At the HSE06 level, tetragonal CaY₂AlO (P4/mmm, #123) (remark: without LO-TO splitting) shows a highest zone-center phonon of 400 cm⁻¹.

According to PET-OMAD-S+D3(BJ) (machine-learned potential), tetragonal Li₆S₂Se (I4/mmm, #139) (remark: without LO-TO splitting) has a highest zone-center phonon of 501 cm⁻¹.

At the r2SCAN level, tetragonal ordered CaSe₀.₈Te₀.₂ (I4/m, #87) shows a hole mass (harmonic mean over directions) of 0.421 m_e.

According to HSE12s, orthorhombic TaRu₅ (Amm2, #38) has a calculated band gap of 0.00 eV.

At the RPA@r2SCAN level, tetragonal ordered Sn₀.₅Ge₀.₅Te (P4/mmm, #123) (remark: doubtful: the cell and its end members may not have kept one structure) shows an energy of mixing from SnTe and GeTe in the Fm-3m structure of 27.25 meV/atom.

At the PBEsol level, tetragonal Ti₂Ag (I4/mmm, #139) shows a volume of 16.6 Å³ per atom.

At the PBEsol level, orthorhombic TiVGe (Ima2, #46) shows a formation energy of -0.43 eV per atom.

According to HSE06, monoclinic TiCu₂Al (P2/m, #10) has a calculated band gap of 0.00 eV.